Calculated properties

Formula & Symmetry & Functional & Conduction-band effective mass [m₀] \\
\hline
Cr$_2$OCl$_2$ & Fddd, No. 70 & r²SCAN+U & 3.50 \\
C$_6$H$_7$ClO$_4$S & P2$_1$2$_1$2$_1$, No. 19 & r²SCAN+rVV10 & 5.50 \\
La$_4$N$_2$SeS$_2$ & C2/m, No. 12 & r²SCAN+rVV10 & 0.85 \\
ordered K$_{0.5}$Li$_{0.5}$NdMo$_2$O$_8$ & C2/c, No. 15 & r²SCAN & 16.00 \\
K$_2$SiAs$_2$ & Ibam, No. 72 & r²SCAN+rVV10 & 0.83 \\
FrNdSe$_2$ & R$\bar{3}$m, No. 166 & r²SCAN+rVV10 & 0.48 \\
AgCdRhCl$_6$ & P$\bar{3}$1c, No. 163 & r²SCAN & 2.40 \\
Cs$_2$PdIrO$_6$ & P$\bar{3}$m1, No. 164 & r²SCAN & 13.00 \\
C$_{15}$H$_{17}$ClN$_2$ & P$\bar{1}$, No. 2 & r²SCAN+rVV10 & 12.00 \\
Cs$_2$NbSCl$_5$ & I4mm, No. 107 & r²SCAN+rVV10 & 2.50 \\
ZrSn$_3$F$_{10}$ & Cmcm, No. 63 & r²SCAN & 1.70 \\
Tl2GdP2S7 & C2/m & r²SCAN+rVV10 & 1.30 \\
vendidaite (Al$_2$(SO$_4$)(OH)$_3$Cl·6H$_2$O) & - & r²SCAN+rVV10 & 0.51 \\
RaMn(AsO$_4$)$_2$ & C2/m, No. 12 & r²SCAN+U & 14.00 \\
CuZnPu$_2$O$_8$ & Cmmm, No. 65 & r²SCAN & 2.00 \\
SrCd$_3$Br$_8$ & R$\bar{3}$m, No. 166 & r²SCAN+rVV10 & 0.33 \\